DFT results

r2SCAN+rVV10 gives TlFrBr2 in R-3m, #166 a hole eff. mass (ab plane) of 1.7 mₑ and a hole effective mass along [001] of 2.1 mₑ.